DFT results

Crystal, Space group, Functional, Absorption of a small sphere in water (400 to 700 nm) [μm²/μm³], Absorption of a small sphere in water (700 to 1350 nm) [μm²/μm³]
Al9Pd4Sc11, Cmmm, r2SCAN meta-GGA, 16, 5.1
CuPt2Sr2, Immm, r2SCAN meta-GGA, 19, 8.4
Y5SnSe4, I4/m, r2SCAN+rVV10, 19, 21
MgSn6Sr2, P-3m1, r2SCAN meta-GGA, 12, 4.4
TiW3, Immm, r2SCAN meta-GGA, 11, 3.8
Ca2InLaTe4, P2/m, r2SCAN+rVV10, 3.7, 0.40
GeLa2Si3, Imm2, r2SCAN meta-GGA, 17, 5.5
YbNb(BO3)2, R-3, r2SCAN meta-GGA, 1.2, 1.5
B2 AlSc, -, r2SCAN meta-GGA, 14, 2.8
CuGa3La2, Fmmm, r2SCAN meta-GGA, 18, 8.3
AgMnOTe, P4/nmm, r2SCAN meta-GGA, 11, 20
TaNb5Mo6, Immm, r2SCAN meta-GGA, 12, 3.8
Sc2Al3, Fdd2, r2SCAN meta-GGA, 18, 5.0
RhSbO4, Cmmm, r2SCAN meta-GGA, 4.7, 0.44
GePt5Si, P4/mmm, r2SCAN meta-GGA, 9.3, 1.8
MgAl, P4/mmm, r2SCAN meta-GGA, 4.6, 2.8
Au3In2Pt, C2/m, r2SCAN meta-GGA, 21, 2.6
W2OsB2, Pnnm, r2SCAN meta-GGA, 11, 3.6
La3P8Ru8Y, P4/mmm, r2SCAN meta-GGA, 15, 7.6
Ca3Pt4Zn4, Immm, r2SCAN meta-GGA, 18, 5.2
Ga2SnTa5, I4/mcm, r2SCAN meta-GGA, 13, 5.0
AlGe4Ni2Sc4, C2/m, r2SCAN meta-GGA, 14, 4.8
Al2Ge2PSr2, C2/m, r2SCAN meta-GGA, 12, 4.1
Ca2SnBi, P4/mmm, r2SCAN+rVV10, 27, 2.5